Computed values

r2SCAN meta-GGA predicts that RbTlBeCl4 [P21/m] has a r²SCAN energy gap without spin-orbit interaction of 5.16 eV.

r2SCAN meta-GGA predicts that Ni₉YLa₂ [R3̄m, No. 166] has a bulk modulus B0 of 129 GPa.

r2SCAN meta-GGA predicts that Pd₂LaLi₆ [P4/mmm, No. 123] has a volume per atom of 20 Å^3/atom.

r2SCAN meta-GGA predicts that Pt9Cu3B5 [P-62m] has a real permittivity ε′ at 633 nm of -4.6 and an imaginary part of the relative permittivity at 633 nm of 22.

r2SCAN meta-GGA predicts that La₃ONS₂ [C2/m, No. 12] has a shear modulus G of 36.5 GPa, an elastic modulus (E) of 93.1 GPa, a ν of 0.27, a density of 5.24 g/cm^3, a bulk modulus B of 62.7 GPa and a universal anisotropy factor AU of 0.98.

GW (G0W0@r2SCAN) predicts that TaLi₇O₆ [R3, No. 146] has a calculated Eg of 7.3 eV.

r2SCAN meta-GGA gives Ba2Pd5As4 [Fmmm] a formation energy from the elements of -0.7 eV atom⁻¹.

r2SCAN+rVV10 gives RuGd₇I₁₂ [R3̄, No. 148] a 5d-projected electron count per Gd site in the occupied bands of 2.0, a 4f-projected electron count per Gd site in the occupied bands of 7.1, a centroid of the occupied Gd 4f PDOS (E_VBM = 0) of -6.31 eV, a 4d-projected electron count per Ru site in the occupied bands of 7.3, a centroid of the occupied Ru 4d PDOS (E_VBM = 0) of -2.60 eV and a 5p-projected electron count per I site in the occupied bands of 5.3.